Simulation summary

crystal, space group, method, magnetization M [μB per atom]
LiIn₂GaAs₂Te₂, #115, r2SCAN+rVV10, 0.0
Na7C18(BH4)3, P3m1, r2SCAN+rVV10, 0.0
GaRh₃Se₆, #141, r2SCAN, 0.0
CoTiTaO₆, #102, r2SCAN+U, 0.0